Computed values

compound, case, theory, remark, result
"p(2×1)-O/Mo(110) (0.5 ML, threefold hollow)", "C atom (in C2H5O; bonded to 3 H and C) of reacted SiMe3(OEt) (split into C3H9Si (on O) and C2H5O (on Mo)), adsorbed at a surface density of 0.89 × 10¹⁴ per cm²", RPBE ΔSCF on r2SCAN+rVV10 geometries, "its lab check passed, but had no case like this; other products may be lower", "binding energy of the C 1s photoemission line (zero at the Fermi level, calibrated using one measured line) 285.05 eV"
(101) face of alpha-cristobalite SiO2 carrying 4.9 hydroxyls per square nanometre as single silanols, "C atom (bonded to 3 H and Al; C-Al 1.99 Å; one of 2 alike) of intact adsorbed AlMe3, adsorbed at a surface density of 0.61 × 10¹⁴ per cm²", HSE06 ΔSCF on r2SCAN+rVV10 geometries, "its lab check passed, but had no case like this", "C 1s core-level binding energy (CLBE, from the surface's pre-adsorption vacuum level, aligned to one measured peak) 288.56 eV"
pristine Ru(0001), "C atom (bonded to 2 H, C and S) of intact adsorbed BuSH, adsorbed at a surface density of 0.99 × 10¹⁴ per cm²", PBEsol ΔSCF on r2SCAN+rVV10 geometries, "its lab check passed, but had no case like this; at best metastable, as a reacted form is lower", "binding energy of the C 1s photoemission line (zero at the Fermi level, calibrated using one measured line) 284.90 eV"
"Si(100)-(2×1), with one Cl on each dimer atom", "C atom (in CH3; bonded to 3 H, and to Si of the surface) of reacted AlMe2(OiPr) (split into C4H10AlClO (with Cl from the slab, with no bond to the surface) and CH3 (on Si)), coverage 0.85 per nm²", HSE06 ΔSCF on r2SCAN+rVV10 geometries, "its lab check passed, but had no case like this; other products may be lower", "C 1s core-level binding energy (CLBE, from the surface's pre-adsorption vacuum level, aligned to one measured peak) 289.39 eV"
(-111)-oriented monoclinic HfO2 after surface hydroxylation (2.3 × 10¹⁴ terminal and 2.3 × 10¹⁴ bridging OH groups/cm²), "C atom (bonded to O and Ru; one of 3 alike) of intact adsorbed tricarbonyl(1,3-cyclohexadiene)ruthenium, adsorbed at a surface density of 0.76 × 10¹⁴ per cm²", HSE06 ΔSCF on r2SCAN+rVV10 geometries, "its lab check passed, but had no case like this; less sure, as electrons probably drifted into a level that the hole pulls down", "C 1s core-level binding energy (CLBE, from the surface's pre-adsorption vacuum level, aligned to one measured peak) 293.28 eV"
"p(2×2)-O/Ir(111) (0.25 ML, fcc hollow)", "C atom (in C5MoO5; bonded to O and Mo; C-O 1.13 Å, C-Mo 2.08 Å) of reacted Mo(CO)6 (split into C5MoO5 (on Ir and O) and CO (on Ir)), adsorbed at a surface density of 0.98 × 10¹⁴ per cm²", RPBE ΔSCF on r2SCAN+rVV10 geometries, "its lab check passed, but had no case like this; other products may be lower", "binding energy of the C 1s photoemission line (zero at the Fermi level, calibrated using one measured line) 285.71 eV"